Simulation summary

[HSE06] BaAg2InSe4 in I-42m, #121, neutral Va_Se, 32-atom cell: density of states within about 0.4 eV of the Fermi level = 0.175 states/eV per atom